First-principles data

Compound  Space group  Functional  Result
Ra2PtI2  No. 62  HSE06  calculated band gap Eg 2.39 eV
LiNbRh2  No. 225  PBE  average volume per atom 14.4 Å³ per atom
Na2Al2Ti3O9  No. 164  r2SCAN  average volume per atom 12.3 Å³ per atom
RbVTe2  No. 164  PBE  maximum atomic magnetic moment μ_max 2.09 μ_B; μ0M 0.18 T; Fermi-level spin polarization magnitude 99 %; energy of the lowest non-ferromagnetic order relative to the ferromagnetic state 1 meV per magnetic atom